low-density a-InGaZnO4 model with ρ = 5.53 g·cm⁻³, O atom (bonded to 1 In, 1 Ga and 1 Zn; 2.96 Å from the defect) at interstitial H (charge -1; as H on metal; nearest metals Zn at 1.7 Å, In at 1.9 Å, Ga at 3.1 Å, Ga at 3.4 Å and Zn at 3.4 Å); LAK on r2SCAN geometries (remark: such values missed their lab check; a learned potential made the glass; usually not the lowest form at this charge); ¹⁷O QCC (C_Q): 5.02 MHz